Within PBE+D3(BJ), ordered W0.5Mo0.5Se2 (space group Cm, no. 8) is found to have an average layer-to-layer distance of 6.343 Å.
Within r2SCAN meta-GGA, a (010)-oriented film of FeNiB (iron nickel boride) (about 8 Å thick ({100} on the underlying tetragonal axes), with Co for the outermost Fe) is found to have a density of electronic states g(E) within roughly 0.2 eV on either side of the Fermi level of 0.481 states/eV per atom, a DOS spin polarization near E_F of -50.98 % and a highest spin moment of any atom of 2.454 μ_B.
Within DFT (PBE), Cu2GeSe4 (101) (space group I-42m, no. 121) (4.8 Å film) is found to have a density of electronic states g(E) within roughly 0.2 eV on either side of the Fermi level of 0.899 states/eV per atom.
TiVCN (110) (space group P4/mmm, no. 123) (8.3 Å film) was studied in r2SCAN meta-GGA, where its surface energy per unit area equals 1.44 J/m^2.
Within HSE06@PBE, the (010) surface plane of Mg2ZnO3 (magnesium zinc oxide) (space group C2/m, no. 12) (4.5 Å film) is found to have an electron affinity (EA) of 3.81 eV.
Within DFT-LDA, a (100)-oriented film of intermetallic WIr (about 11 Å thick) is found to have a calculated energy gap of 0.00 eV.
The (0001) surface of In2S3 (space group R-3c) (11.7 Å film) was studied in PBE0@PBE, where its electron affinity (EA) equals 5.39 eV.
ordered TiSi0.5Ge0.5 (010) (space group Cmmm, no. 65) (8.6 Å film) was studied in vdW-DF-C09, where its E_vac − E_F equals 3.52 eV.